DFT results

Compound  Symmetry  System  Theory  Calculated electronic band gap [eV]
Ag2Bi2SeSF4  Amm2  -  evGW@r²SCAN  3.82
InAl3P3Bi  P3m1, #156  at 1.5 GPa  PBEsol  0.00
Mg6NbV2Pb3  C2/m, #12  -  r²SCAN+SOC  0.00
gallium orthoniobate (GaNbO4)  I-4, #82  +2% uniaxial strain along [110]  HSE06  6.54